{"compound": "initially clean amorphous InGaZnO4 with 6.0 O atoms per nm² each replaced by 2 Cl", "system": "1.16 nm² surface cell", "method": "r2SCAN+rVV10", "remark": "a rebuilt layer, which a real surface needn't reach; one patch of a glass that a learned potential made", "number of broken back bonds per cell": 2}
{"compound": "initially bare Al(111), after adsorbing 14.5 Br per nm²", "system": "0.83 nm² cell", "method": "r2SCAN+rVV10", "remark": "a rebuilt layer, which a real surface needn't reach", "number of broken back bonds per cell": 26}
{"compound": "4H-SiC(0001), with one H on each top Si atom, after replacing 1.0 H per nm² by F", "system": "0.98 nm² cell", "method": "r2SCAN+rVV10", "remark": "on the hexagonally stacked one of this polytype's two terraces", "number of broken back bonds per cell": 0.0}
{"compound": "rearranged form of α-cristobalite SiO2(101) with NH2, after replacing 3.7 NH2 per nm² by Cl", "system": "1.63 nm² surface cell", "method": "r2SCAN+rVV10", "remark": "the surface is metastable, as it has a lower form", "number of broken back bonds per cell": 0.0}
{"compound": "Br/Cu(111) with 4.6 Br atoms nm⁻² adsorbed on the originally clean surface", "system": "0.66 nm² surface cell", "method": "r2SCAN+rVV10", "number of broken back bonds per cell": 0.0}
{"compound": "O-covered Ge(100) at 3.1 O atoms/nm², starting from the clean p(2×2) buckled-dimer surface", "system": "1.28 nm² surface cell", "method": "r2SCAN+rVV10", "remark": "a rebuilt layer, which a real surface needn't reach", "number of broken back bonds per cell": 5}
{"compound": "fluorinated α-Al2O3(0001) (15.3 bridging F/nm²) after adsorption of 2.9 HF/nm²", "system": "1.37 nm² surface cell", "method": "r2SCAN+rVV10", "remark": "a rebuilt layer, which a real surface needn't reach", "number of broken back bonds per cell": 5}
{"compound": "hydroxylated β-Ga2O3(010), with 5.8 terminal OH and 5.8 bridging OH per nm², after replacing 8.7 OH per nm² by F", "system": "1.37 nm² cell", "method": "r2SCAN+rVV10", "remark": "a rebuilt layer, which a real surface needn't reach", "number of broken back bonds per cell": 4}
{"compound": "initially bare β-Si3N4(10-10), after adsorbing 0.8 HCl per nm²", "system": "1.32 nm² cell", "method": "r2SCAN+rVV10", "remark": "a rebuilt layer, which a real surface needn't reach", "number of broken back bonds per cell": 1}
{"compound": "Si0.5Ge0.5(100), with OH on each dimer's Si and H on its Ge, on alternate sides of the row, after replacing 1.6 OH per nm² by F", "system": "1.23 nm² surface cell", "method": "r2SCAN+rVV10", "remark": "one random arrangement of the alloy", "number of broken back bonds per cell": 0.0}
{"compound": "clean (101) surface of anatase TiO2 with 5.2 O nm⁻² exchanged for Cl at a ratio of 2 Cl per O", "system": "1.16 nm² surface cell", "method": "r2SCAN+rVV10", "number of broken back bonds per cell": 0.0}
{"compound": "initially bare bixbyite In2O3(111), after replacing 0.6 O per nm² by S", "system": "1.78 nm² surface cell", "method": "r2SCAN+rVV10", "number of broken back bonds per cell": 0.0}